Calculated properties

Within HSE06+D3, layered LiO₂V is found to have a calculated VBM–CBM gap of 2.28 eV.

Within HSEsol, CaSi2B2O8 in Pnma is found to have a calculated VBM–CBM gap of 7.65 eV.

In experiments on Cu2ZnSnSe4 (kesterite), the band gap is 1.0 eV (direct). Cu2ZnSnSe4 in I-42m was studied in HSEsol, where its calculated VBM–CBM gap equals 0.68 eV.

Measurements on BiOI (P4/nmm) find a band gap of 1.89 eV (matlockite (PbFCl type), single crystal, indirect). matlockite-type bismuth oxide iodide (at the r2SCAN+rVV10 geometry) was studied in r²SCANh, where its calculated VBM–CBM gap equals 2.44 eV.